Simulation summary

r2SCAN run on hcp Ir in P63/mmc finished: ΔE_f = 0.09 eV atom⁻¹
HSE06 run on La2Se3 in R-3c finished: ΔE_f = -2.22 eV atom⁻¹; vs experiment: La2Se3 (cubic, I-43d): formation enthalpy -933 kJ/mol, or -1.934 eV/atom (298 K)
r2SCAN+D4 run on ordered GeTe0.75S0.25 in R3m finished: ΔE_f = -0.06 eV atom⁻¹
r2SCAN run on Ca2MgMoO6 in P-1 finished: ΔE_f = -2.80 eV atom⁻¹
r2SCAN run on Li5AlO4 in Pmmn finished: ΔE_f = -2.39 eV atom⁻¹
r2SCAN run on Pd5Be4P in P4/mmm finished: ΔE_f = -0.52 eV atom⁻¹
r2SCAN run on Ba3Ta3O10 in C2/m, no spin finished: ΔE_f = -3.22 eV atom⁻¹
r2SCAN run on Li2LaInSe4 in I-42m finished: ΔE_f = -1.47 eV atom⁻¹
r2SCAN run on Mg4TiMo3O12 in Cm finished: ΔE_f = -2.66 eV atom⁻¹
r2SCAN+rVV10 run on LiLaYTiO5Cl in P4/nmm finished: ΔE_f = -3.40 eV atom⁻¹
r2SCAN run on BaZnF4 in Cmc21 finished: ΔE_f = -3.41 eV atom⁻¹
r2SCAN run on Cs2SnF4 in Pmmn finished: ΔE_f = -2.73 eV atom⁻¹